Computed values

LAK on r2SCAN geometries predicts that the O atom (of those within 4 Å) whose 1s level changes most at an O vacancy (charge 0) in InGaZnO4 in a low-density amorphous state at 5.53 g/cm³ (remark: such values missed their lab check; a learned potential made the glass; some sites may ionize in a larger cell; some sites include a lasting rearrangement of the glass) has a mean absolute nuclear quadrupole coupling constant C_Q of oxygen-17 across the 4 sites bonded to 1 indium and 2 gallium neighbours of 4.89 MHz and a size of the quadrupole coupling C_Q of ¹⁷O (mean over the 7 sites where it's bonded to 1 In, 1 Ga and 1 Zn) of 3.96 MHz.
LAK on r2SCAN geometries predicts that the O atom (of those within 4 Å) whose 1s level changes most at an O vacancy holding one H (charge -1; with two electrons trapped on metals) in indium zinc oxide (amorphous, 1 In per 1 Zn) (remark: such values missed their lab check; a learned potential made the glass; most sites may ionize in a larger cell; some sites aren't minima in HSE06; most sites are probably less stable than at charge +1) has a mean absolute ¹⁷O NQCC (C_Q) of 5 oxygen sites of 2.81 MHz, a smallest absolute ¹⁷O quadrupole coupling constant C_Q among 5 sites of 2.40 MHz, a max abs(C_Q) of ¹⁷O over 5 sites of 3.16 MHz and a 1σ dispersion in the magnitude of C_Q (e²qQ/h) for ¹⁷O over 5 sites of 0.33 MHz.
HSE06 on r2SCAN geometries predicts that a hydroxyl's O at interstitial H (charge +1) in amorphous InGaZnO_x (In/Ga/Zn molar ratio 3/1/1) (remark: such values missed their lab check; a learned potential made the glass; some sites include a lasting rearrangement of the glass) has a mean absolute ¹⁷O NQCC (C_Q) of 16 oxygen sites of 5.51 MHz, a smallest absolute ¹⁷O quadrupole coupling constant C_Q among 16 sites of 3.58 MHz, a max abs(C_Q) of ¹⁷O over 16 sites of 6.89 MHz and a 1σ dispersion in the magnitude of C_Q (e²qQ/h) for ¹⁷O over 16 sites of 0.93 MHz.
HSE06 on r2SCAN geometries predicts that the O atom (of those within 4 Å) whose 1s level changes most at interstitial H (charge -1) in gallium zinc oxide (amorphous, 1 Ga per 1 Zn) (remark: such values missed their lab check; a learned potential made the glass; some sites include a lasting rearrangement of the glass; most sites probably have a lower form) has a mean absolute ¹⁷O NQCC (C_Q) of 8 oxygen sites of 4.19 MHz, a smallest absolute ¹⁷O quadrupole coupling constant C_Q among 8 sites of 2.10 MHz, a max abs(C_Q) of ¹⁷O over 8 sites of 5.45 MHz and a 1σ dispersion in the magnitude of C_Q (e²qQ/h) for ¹⁷O over 8 sites of 1.01 MHz.